First-principles data

compound	space group	system	method	result	experiment
2H-WSe2	-	-0.8% biaxial strain parallel to (0001)	PBE+D3(BJ)	static relative permittivity 13	unstrained WSe2 (P63/mmc): static permittivity 9 (along c)
orthorhombic In2GaTe2Se	Immm, no. 71	at 3 GPa	DFT-LDA	DOS within ~0.2 eV of E_F 0.327 states/eV per atom	-